Simulation summary

At the BEEF-vdW level, the (110) surface of Mg2Y3Ag (P4/mmm) (10.4 Å film) shows an electronic DOS in a window of about ±0.2 eV centered on the Fermi energy of 1.246 states/eV per atom. At the r2SCAN level, the (101) surface of IrRh2Al3 (P4/mmm) (11.3 Å film) shows an electronic DOS in a window of about ±0.2 eV centered on the Fermi energy of 0.270 states/eV per atom. According to GAM, the (110) surface plane of WPd$_{3}$Cu$_{2}$ (P4/mmm, tetragonal) (film thickness 3.9 Å) has an electronic DOS in a window of about ±0.2 eV centered on the Fermi energy of 0.659 states/eV per atom. According to r2SCAN+SOC, the (110) surface plane of Nb$_{3}$Au (P4/mmm, tetragonal) (film thickness 7.1 Å) has an electronic DOS in a window of about ±0.2 eV centered on the Fermi energy of 0.892 states/eV per atom. At the LDA level, the (101) surface of MnCo5 (P4/mmm) (7.1 Å film) (remark: doubtful) shows an electronic DOS in a window of about ±0.2 eV centered on the Fermi energy of 1.424 states/eV per atom, a spin polarisation in the vicinity of the Fermi level of -27.48 % and a largest local magnetic moment (spin contribution) of 1.741 Bohr magnetons. At the rVV10 level, the (001) surface plane of Pd$_{3}$CuZn (Cmcm, orthorhombic) (film thickness 8.1 Å) shows an electronic DOS in a window of about ±0.2 eV centered on the Fermi energy of 0.491 states/eV per atom. At the PBEsol level, the (100) surface plane of Nb$_{2}$TiMoC$_{4}$ (I-4m2, tetragonal) (film thickness 6.6 Å) shows an electronic DOS in a window of about ±0.2 eV centered on the Fermi energy of 0.521 states/eV per atom. According to r2SCAN+D3(BJ)+SOC, the (101) surface plane of IrRh$_{4}$Al$_{5}$ (P4/mmm, tetragonal) (film thickness 11.7 Å) has an electronic DOS in a window of about ±0.2 eV centered on the Fermi energy of 0.397 states/eV per atom. At the HSE06 level, a slab model of the (10-10) surface of Y$_{3}$PSe$_{2}$ (slab thickness ca. 14 Å, Miller indices {211} in the underlying cubic lattice, In substitution at the outermost Y positions) shows an electronic DOS in a window of about ±0.2 eV centered on the Fermi energy of 0.181 states/eV per atom. According to BEEF-vdW, the (010) surface plane of IrSi (P2$_{1}$/c, monoclinic) (film thickness 20.5 Å) has an electronic DOS in a window of about ±0.2 eV centered on the Fermi energy of 0.198 states/eV per atom. According to LDA, the (110) surface plane of ZrAlMoN$_{3}$ (I4mm, tetragonal) (film thickness 8.6 Å) (remark: doubtful) has an electronic DOS in a window of about ±0.2 eV centered on the Fermi energy of 0.335 states/eV per atom. According to LDA, the (100) surface of UNi2As2 (P4/nmm) (8.3 Å film) has an electronic DOS in a window of about ±0.2 eV centered on the Fermi energy of 2.038 states/eV per atom, a spin polarisation in the vicinity of the Fermi level of 73.48 % and a largest local magnetic moment (spin contribution) of 1.905 Bohr magnetons. According to r2SCAN+D4, BaAuO$_{2}$ (R-3m, rhombohedral) has an electronic DOS in a window of about ±0.2 eV centered on the Fermi energy of 1.532 states/eV per atom and a mean carrier speed at the Fermi energy of 1.502 10⁵ m/s. According to PBEsol, a slab model of the (110) surface of OsAl (around 11 angstroms thick, outermost osmium swapped out for iron) has an electronic DOS in a window of about ±0.2 eV centered on the Fermi energy of 0.844 states/eV per atom, a spin polarisation in the vicinity of the Fermi level of -30.37 % and a largest local magnetic moment (spin contribution) of 2.335 Bohr magnetons. According to PBEsol, the (100) surface plane of CaMgSb (I4/mmm, tetragonal) (film thickness 6.6 Å) has an electronic DOS in a window of about ±0.2 eV centered on the Fermi energy of 0.454 states/eV per atom. According to PBEsol, a (010) film of Mn3Fe2Co (about 8 Å thick (on the ordered crystal's own axes)) (remark: doubtful) has an electronic DOS in a window of about ±0.2 eV centered on the Fermi energy of 1.350 states/eV per atom, a spin polarisation in the vicinity of the Fermi level of 13.67 % and a largest local magnetic moment (spin contribution) of 3.068 Bohr magnetons.